At the r²SCAN+rVV10 level, the reaction Sr-O + HCl → Sr-Cl + H-O of one molecule with one Sr-O bond in SrTiO₃ with an amorphous structure (one 2.59-Å bond chosen as typical, the Sr under attack bonded to 7 O, the departing O to 1 Ti and 3 Sr at 89°, 97° and 110° to that bond, before the molecule approaches) (remark: a learned potential made the glass) shows a Bader charge of the attacked Sr of 1.63 e and a Bader charge of the leaving O of -1.30 e.